DFT results

When the reaction O-H* + Hf(OiPr)4 → O-Hf(OiPr)3* + iPrOH (Hf(OiPr)4 = tetraisopropoxohafnium) on non-crystalline SiO$_{2}$ with 4.1 surface OH groups per square nanometer (1.45 nm² supercell) is calculated with r2SCAN+rVV10 (remark: not checked against measurements; one patch of a glass that a learned potential made; the slab has a lower form), the E(adsorbed products) − E(separated reactants) is -2.14 eV, the energy of the separated products relative to the separated reactants is -1.20 eV and the energy of desorption of the volatile product is 0.94 eV.
We ran RPBE//rev-vdW-DF2 on the reaction Ti(CH3CH(CH3)O)(NH3)* → Ti(CH3CH(CH3)O)(NH2)* + H* on N/Ti-terminated TiN(100) (remark: this method puts whole depositions too far uphill) and found that its energy change of the surface reaction, each species adsorbed on its own is -0.79 eV.
We ran HSE06-D3(BJ)//r2SCAN+rVV10 on the etch step (*NH)2(*O)SiF + HF(g) + H2O(g) → (*NH)(*O)SiF2 + *NH2 + H2O(g) (HF breaking the Si-N back bond, with H2O as the proton's relay) on amorphous Si$_{2}$N$_{2}$O with surface concentrations [NH$_{2}$] = 1.7 nm⁻², [OH] = 3.4 nm⁻² and [NH] = 3.4 nm⁻² (initial-state bond distances at the Si site: 1.59 Å to F, 1.64 Å to O, 1.69 and 1.71 Å to N, with the 1.71 Å bond breaking, surface cell of 1.18 nm²) (remark: not checked against measurements; its edge-sharing tetrahedra may be unusually reactive; one patch of a glass that a learned potential made; one site of one small amorphous model; the surface is metastable, as it has a lower form) and found that its energy of the separated products relative to the separated reactants is -1.17 eV, its reaction energy from separated reactants to adsorbed products is -1.70 eV and its E$_{des}$ of the gaseous product is 0.53 eV.
When the reaction P (adatom) + Si (top layer) → P (top layer) + Si (adatom) (an adatom's exchange into the top layer) on adsorbate-free Si$_{0.5}$Ge$_{0.5}$(001)-(2×1) with its in-plane lattice constrained to that of Si (−2.0%) (2.36 nm² surface cell) is calculated with r2SCAN+rVV10 (remark: not checked against measurements; one random arrangement of the alloy), the net energy change on reaction, ΔE is 0.13 eV and the reaction energy to the product, at the best site found is -0.01 eV.